First-principles data

With DFT (LDA), we obtain for Sn2AsBr (Amm2) (uniaxially strained by -1.5% along [100]) (remark: doubtful) an average DOS within approximately ±0.2 eV of the Fermi level of 0.179 states/eV per atom.

With DFT-PBE, we obtain for Ta2TiVC4 (Pmmm) (+1.6% biaxial strain in the (010) plane, other dimensions held) an average DOS within approximately ±0.2 eV of the Fermi level of 0.389 states/eV per atom.

With DFT (LDA), we obtain for VRh2Sn (I4/mmm) ((001) in-plane biaxial strain of +1%) an average DOS within approximately ±0.2 eV of the Fermi level of 1.032 states/eV per atom, an average electron speed at the Fermi level of 2.065 10⁵ m/s, a spin polarisation near the Fermi level of 60.53 % and a largest local spin magnetic moment μ_spin of 1.111 μ_B.

With DFT-PBEsol, we obtain for Co2ZrSnH6 (Amm2) ((001) in-plane biaxial strain of +0.8%) an average DOS within approximately ±0.2 eV of the Fermi level of 0.488 states/eV per atom, a spin polarisation near the Fermi level of -6.54 %, a largest local spin magnetic moment μ_spin of 0.318 μ_B, an energy difference ΔE with respect to the unstrained lattice of 0.697 meV/atom and an average in-plane normal stress (+ tensile, − compressive) of 1.858 GPa.

Calculations on Ti2SiGe (P-6m2) ((11-20) in-plane biaxial strain of -2%) with DFT (LDA) (remark: doubtful) yield an average DOS within approximately ±0.2 eV of the Fermi level of 0.439 states/eV per atom.

Calculations on TaNb3As2P2 (Pmm2) (-3.6% biaxial strain in the (001) plane, other dimensions held) with DFT-PBEsol (remark: doubtful) yield an average DOS within approximately ±0.2 eV of the Fermi level of 0.120 states/eV per atom.

Calculations on Zr2TaNbN4 (P-6m2) ((11-20) in-plane biaxial strain of -0.75%) with DFT (r2SCAN) yield an average DOS within approximately ±0.2 eV of the Fermi level of 0.394 states/eV per atom.

With LDA (VWN), we obtain for Ti2SSe3 (P3m1) (on the lattice of Mo2SSe3) an average DOS within approximately ±0.2 eV of the Fermi level of 0.420 states/eV per atom.

With rev-vdW-DF2, we obtain for Zn2Ge (Fd-3m) (in the Au2Ge lattice) (remark: doubtful) an average DOS within approximately ±0.2 eV of the Fermi level of 0.366 states/eV per atom.

Calculations on GeSiCSn (Pmn2_1) (uniaxially strained by -3% along [100]) with DFT (LDA) yield an average DOS within approximately ±0.2 eV of the Fermi level of 0.292 states/eV per atom.

Calculations on monoclinic CoGe (-2.4% equibiaxial strain in (001), other strain components zero) with DFT-PBE yield an average DOS within approximately ±0.2 eV of the Fermi level of 0.514 states/eV per atom.

Calculations on TiCu (Amm2) (uniaxially strained by -2% along [100]) with DFT (LDA) yield an average DOS within approximately ±0.2 eV of the Fermi level of 0.952 states/eV per atom, an energy difference ΔE with respect to the unstrained lattice of 2.274 meV/atom and a uniaxial stress σ (positive in tension) of -2.609 GPa.

Calculations on HfTa2C2Si (P-3m1) with DFT (r2SCAN) yield an average DOS within approximately ±0.2 eV of the Fermi level of 0.544 states/eV per atom.

With DFT-PBEsol, we obtain for PtCo3Sn2Si2 (Pm) (in the PtCo3Ge2Si2 lattice) an average DOS within approximately ±0.2 eV of the Fermi level of 0.487 states/eV per atom.

With LDA (VWN), we obtain for Pt3Fe (Cmmm) ((001) in-plane biaxial strain of +1.5%) an average DOS within approximately ±0.2 eV of the Fermi level of 1.050 states/eV per atom, a spin polarisation near the Fermi level of -33.70 % and a largest local spin magnetic moment μ_spin of 3.092 μ_B. As measured, unstrained Pt3Fe (Cu3Au type, Pm-3m) has an ordered moment of 3.3 μB (for Fe, atomically ordered, neutron diffraction).

Calculations on hcp Au with DFT (r2SCAN) yield an average DOS within approximately ±0.2 eV of the Fermi level of 0.286 states/eV per atom and an average electron speed at the Fermi level of 13.85 10⁵ m/s.